Simulation summary

1. SnSeTe [C2/m], (100) surface, 5.8 Å film: HSE06 (remark: doubtful) calculated band gap 0.38 eV
2. HgMg2Te2Se [P3m1, #156]: PBEsol calculated band gap 0.22 eV